formula, symmetry, case, theory, remark, surface energy [J/m2]
Ca4P2Te, #122, (3 2 1) face, r²SCAN+rVV10, -, 0.83
HfSe2S, P21/m, (201) surface, r²SCAN+rVV10, perhaps lowered by a distortion, 0.37
F5FeMn, #14, (0 0 1) face, r²SCAN+U, -, 0.45
Co5Ni3, Pm-3m, (100) surface, r2SCAN, -, 2.45
GaMnRuTi, #216, (1 0 0) face, r²SCAN+rVV10, -, 2.29
Ga7H4K8MnO20, #1, "(0 0 1) face, spin-paired calculation", r2SCAN, -, 0.10
B3 magnesium telluride, -, (1 0 0) face, r²SCAN+rVV10, -, 0.64
NaPRa, #194, (10-11) face, r2SCAN, may be polar, 0.62